| compound | space group | system | functional | remark | surface energy γ [J/m^2] |
|---|---|---|---|---|---|
| GaAl3PAs3 | Cm | (010) surface, 10.0 Å film | SCAN | doubtful: it includes the strain energy of another functional's geometry | 0.87 |